Calculated properties

* elementary step AlHI2* → AlHI* + I* at the Al/Ni-terminated (110) surface of NiAl: rev-vdW-DF2 (remark: this method missed its lab check) activation barrier from the adsorbed reactant 0.09 eV, energy of the transition state relative to the gas-phase reactant -2.09 eV
* Ir(cyclo-CCHCHCHCH)(CH2CHCHCH2)* → Ir(CH2CHCHCH2)* + cyclo-CCHCHCHCH* on Ir(211): r2SCAN+rVV10//rev-vdW-DF2 (remark: the same calculation in rev-vdW-DF2 missed its lab check) activation barrier from the adsorbed reactant 1.59 eV
* reaction Ti(N(CH3)2)(NH2)(Cp)* → Ti(N(CH3)2)(Cp)* + NH2* on N/Ti-terminated TiN(100): RPBE//rev-vdW-DF2 activation barrier from the adsorbed reactant 1.31 eV
* reaction Al(Me-amd)(CH3)* → Al(CH3)* + Me-amd* on Ru(10-11), Me-amd: N,N'-dimethylacetamidinate: RPBE//rev-vdW-DF2 activation barrier from the adsorbed reactant 0.40 eV
* elementary step CH2NH2* → CH2NH* + H* at the Al/Sc-terminated (111) surface of Al3Sc: optB88-vdW//rev-vdW-DF2 (remark: the same calculation in rev-vdW-DF2 missed its lab check) activation barrier from the adsorbed reactant 1.07 eV
* reaction Ni(Me-amd)* → Ni(CH3NC(CH3)NCH2)* + H* on Ni(111), Me-amd: N,N'-dimethylacetamidinate: rev-vdW-DF2 (remark: this method missed its lab check) activation barrier from the adsorbed reactant 0.67 eV
* reaction MoH2Cp2* → MoHCp2* + H* on Mo(110) precovered with 4.6 NH per nm², 1.75 nm² cell: RPBE//rev-vdW-DF2 activation barrier from the adsorbed reactant 0.31 eV, energy of the transition state relative to the gas-phase reactant -1.23 eV
* the reaction Ta(N(CH3)2)4(NH)* → Ta(HN(CH3)2)(N(CH3)2)3N* on N-terminated ε-TaN(10-11): r2SCAN+rVV10//rev-vdW-DF2 (remark: the same calculation in rev-vdW-DF2 missed its lab check) activation barrier from the adsorbed reactant 0.76 eV
* reaction Al(Me-amd)(CH3)* → Al(Me-amd)* + CH3* on Al-terminated RuAl(100), Me-amd: N,N'-dimethylacetamidinate: RPBE//rev-vdW-DF2 activation barrier from the adsorbed reactant 1.14 eV
* CH4(ads) → CH3(ads) + H(ads) on Si-terminated NbSi2(10-12): RPBE//rev-vdW-DF2 (remark: the surface itself rearranges) activation barrier from the adsorbed reactant 1.38 eV, energy of the transition state relative to the gas-phase reactant 1.44 eV
* decomposition SiFI* → SiF* + I* over Ni-terminated δ-Ni2Si(100), indexed with b < a < c: r2SCAN+rVV10//rev-vdW-DF2 (remark: the same calculation in rev-vdW-DF2 missed its lab check; an adsorbate has partly split; the saddle is mainly another motion than the bond's breaking) activation barrier from the adsorbed reactant 0.25 eV
* the reaction Al(C2H5)3Cl* → Al(C2H5)3* + Cl* on Al/Co-terminated CoAl(110): RPBE//rev-vdW-DF2 activation barrier from the adsorbed reactant 0.10 eV
* H-elimination step cyclo[CH2CH2CH2CH2CH2CH2CH2CH2]* → cyclo[CH2CH2CH2CH2CH2CH2CH2CH]* + H* on an Cu(111) slab: rev-vdW-DF2 (remark: this method missed its lab check) activation barrier from the adsorbed reactant 1.52 eV, energy of the transition state relative to the gas-phase reactant 0.90 eV
* SiH2Cl2(a) → SiHCl2(a) + H(a) on the (110) face of CsCl-prototype RuSi terminated by both Ru and Si: r2SCAN+rVV10//rev-vdW-DF2 (remark: the same calculation in rev-vdW-DF2 missed its lab check; it probably has a faster way to split) activation barrier from the adsorbed reactant 0.39 eV, energy of the transition state relative to the gas-phase reactant -1.51 eV
* the reaction Cu(hfac)2* → Cu(CF3C(O)CC(CF3)O)(hfac)* + H* on Al-terminated θ-CuAl2(001) precovered with 15.9 Al per nm², 1.83 nm² cell, hfac: hexafluoroacetylacetonate: rev-vdW-DF2 (remark: this method missed its lab check on clean surfaces' barriers; it may split as it lands; only an estimate, as no saddle converged) activation barrier from the adsorbed reactant 2.37 eV
* MoOCl2(ads) → MoCl2(ads) + O(ads) on Si-terminated Mo5Si3(110): rev-vdW-DF2 (remark: this method missed its lab check) activation barrier from the adsorbed reactant 0.82 eV
* the reaction RhCp(CO)2* → Rh(CO)2* + (Cp)* on Rh(111) precovered with 12.7 H per nm², 1.57 nm² cell: rev-vdW-DF2 (remark: this method missed its lab check on clean surfaces' barriers; DFT didn't follow the whole path) activation barrier from the adsorbed reactant 0.61 eV, energy of the transition state relative to the gas-phase reactant -1.97 eV
* CH3OH(ads) → CH3O(ads) + H(ads) on Si-terminated TaSi2(10-12): rev-vdW-DF2 (remark: this method missed its lab check; the surface itself rearranges) activation barrier from the adsorbed reactant 0.49 eV, energy of the transition state relative to the gas-phase reactant -0.10 eV
* cyclo[CH2CH2CH2CH2CH]_ads → cyclo[CH2CH2CH2CHCH]_ads + H_ads at the Al/Rh-terminated RhAl(110) surface: RPBE//rev-vdW-DF2 activation barrier from the adsorbed reactant 0.39 eV
* AlClF2(ads) → AlClF(ads) + F(ads) on Al-terminated Al3Ti(110): optB88-vdW//rev-vdW-DF2 (remark: the same calculation in rev-vdW-DF2 missed its lab check) activation barrier from the adsorbed reactant 0.66 eV, energy of the transition state relative to the gas-phase reactant -1.54 eV
* elementary step CHNH* → HCN* + H* at the Al/Ir-terminated (110) surface of IrAl: r2SCAN+rVV10//rev-vdW-DF2 (remark: the same calculation in rev-vdW-DF2 missed its lab check) activation barrier from the adsorbed reactant 1.55 eV
* CH3NC(CH2)NCH3* → CH3NCCH2* + CH3N* over the Si-terminated (011) facet of IrSi (b < a < c): rev-vdW-DF2 (remark: this method missed its lab check) activation barrier from the adsorbed reactant 1.10 eV
* dissociation of adsorbed SiH2F into adsorbed SiHF and H on Si/Ti-terminated C54 TiSi2(131) (a < b < c setting): rev-vdW-DF2 (remark: this method missed its lab check) activation barrier from the adsorbed reactant 0.55 eV
* SiCl2SiCl3* → SiCl3* + SiCl2* on the Si-terminated TiSi(210) surface (b < c < a): RPBE//rev-vdW-DF2 (remark: an earlier saddle may be higher) activation barrier from the adsorbed reactant 0.91 eV